Simulation summary

Formula & Case & Theory & Remark & Smallest-magnitude principal value of the ¹H hyperfine tensor [MHz] & ¹H principal hyperfine coupling constant (intermediate in magnitude) [MHz] & ¹H principal hyperfine coupling constant (largest in magnitude) [MHz] \\
\hline
germanium-I & complex formed by a Ge vacancy and a H interstitial defect, at the measured lattice, charge 0, spin 1/2, about Cs symmetry, nucleus: H with 1 Ge at 1.54 Å, part of the defect, 2.75 Å from the atom with the most spin & HSE & probably depends on the cell's size; sensitive to the k-mesh; rough, as it's sensitive to the k-mesh & -3.05 & 3.60 & -4.16 \\